Computed values

CoSi in P2_13, Co-on-Si antisite defect / r2SCAN + dilute-defect thermodynamics (remark: not checked against measurements) / E_f,eff (low T, stoichiometric composition) 1.12 eV
low-density amorphous InGaZnO4 (5.53 g/cm³), O atom (bonded to 2 In and 1 Ga; 2.38 Å from the defect) at an O vacancy (charge 0; the missing O was bonded to 1 In, 2 Ga and 1 Zn; nearest metals Zn at 1.5 Å, Ga at 1.7 Å, Ga at 2.3 Å, In at 2.4 Å and Ga at 3.7 Å) / LAK on r2SCAN geometries (remark: such values missed their lab check; a learned potential made the glass) / C_Q (e²qQ/h) of ¹⁷O 5.50 MHz
hydroxylated α-quartz SiO2(0001) surface with a geminal silanol density of 9.7 OH/nm², etch step (*O)SiF3 + HF(g) → *OH + SiF4(g) (HF breaking the last Si-O back bond, with a neighbouring group of the surface as the proton's relay; once the site has reacted with 1 HF), 1.44 nm² cell / rev-vdW-DF2//r2SCAN+rVV10 (remark: r2SCAN+rVV10 missed its lab check on barriers; a higher saddle may lie on the way) / intrinsic activation energy (relative to the adsorbed reactant) 1.05 eV / ETS − E_separated reactants 0.50 eV / reverse barrier height referenced to the adsorbed products 1.18 eV
the Σ31 (7-32)[11-2] symmetric tilt grain boundary in diamond-cubic Si / r²SCAN (remark: not checked against measurements; may depend on the cell's size) / work of separation (W_sep) 2.47 J/m^2